Calculated properties

r2SCAN+rVV10 gives the reaction GeCl4 → GeCl3* + Cl* (opening one of the surface's Si-O bonds) on dried amorphous SiO2, with strained, exposed Si and 1.4 free OH per nm² (1.45 nm² cell) (remark: this method missed its lab check on barriers; one patch of a glass that a learned potential made; the slab has a lower form) an activation barrier (from the adsorbed state) of 0.47 eV and a transition-state energy (relative to the separated reactants) of -0.10 eV.
RPBE//r2SCAN+rVV10 predicts that the reaction SbH3(g) → SbH2* + H* (dissociative adsorption) at neighbouring atoms of two dimers in one row (bare Si and bare Si) on clean Si(001)-(2×1) (2.36 nm² simulation cell) (remark: r2SCAN+rVV10 missed its lab check on barriers; a state with two lone dangling bonds may have a lower, spin-polarized form) has an activation barrier (from the adsorbed state) of 0.14 eV, a transition-state energy (relative to the separated reactants) of -0.07 eV and a reverse barrier of 1.60 eV.
HSE06-D3(BJ)//r2SCAN+rVV10 predicts that the reaction N-H* + RuO4 → N-RuO3(OH)* on β-Si$_3$N$_4$(0001) (surface groups per nm²: 6.0 Si-H, 6.0 NH) (1.50 nm² periodic slab model) (remark: r2SCAN+rVV10 missed its lab check on barriers; an electron probably moves on adsorption) has an activation barrier (from the adsorbed state) of 1.58 eV.
r2SCAN+rVV10 predicts that the etch step (*F)2(*O)2(*OH)GaF → the surface without it + GaF3(g) (GaF3 leaving; once the site has reacted with 3 HF) on bare amorphous InGaZnO4 (1.16 nm² cell) (remark: not checked against measurements; one patch of a glass that a learned potential made; other bonds change too; the products lie above the transition state; the saddle covers only part of the step; the saddle may be that of another motion) has an activation barrier of 1.54 eV and an overall barrier (largest rise from any state to a later one, desorption included) of 3.77 eV.
r2SCAN+rVV10 predicts that the etch step *WF2 + *F → WF3(g) (the W is an adatom, and takes F from the terrace) on W(110) with 3.5 F per nm² on its terrace (1.13 nm² cell) (remark: not checked against measurements; a higher saddle may lie on the way; a lower path may exist) has an activation barrier of 1.11 eV and a reverse barrier (from the adsorbed products) of 0.10 eV.
HSE06-D3(BJ)//r2SCAN+rVV10 gives the ligand transfer O* + CF4 → O-CF3* + F*, which hands F to a top Hf atom (originally bonded to 6 O) on HfO$_2$($\bar{1}$11) (monoclinic phase, bare surface) (in-plane supercell area: 1.31 nm2) (remark: not checked against measurements) an activation barrier (from the adsorbed state) of 2.26 eV, a transition-state energy (relative to the separated reactants) of 1.98 eV, a reverse barrier of 4.05 eV and an overall barrier (largest rise from any state to a later one) of 2.26 eV.
HSE06-D3(BJ)//r2SCAN+rVV10 gives the reaction O-H* + MoO2Br2 → O-MoOBr2(OH)* on amorphous Al$_2$O$_3$ film surface with an areal OH density of 7.2/nm² (1.11 nm² periodic slab model) (remark: r2SCAN+rVV10 missed its lab check on barriers; includes a surface proton's move; one patch of a glass that a learned potential made; the slab has a lower form) an activation barrier (from the adsorbed state) of 1.15 eV.
r2SCAN+rVV10 gives the reaction MoO2Cl2 → MoO2Cl2* (between the inhibitors) at a full inhibitor layer of ethanol (bound by EtOH → C2H5O* + ½ H2; 5.9 per nm²) on clean (110) facet of Mo (1.54 nm² periodic slab model) (remark: not checked against measurements; the adsorbed precursor is ionized, so this holds only at about one per cell; the inhibitors move aside, over an unknown barrier; the top may be a constrained point on the way into the layer) an activation barrier (from the adsorbed state) of 0.30 eV.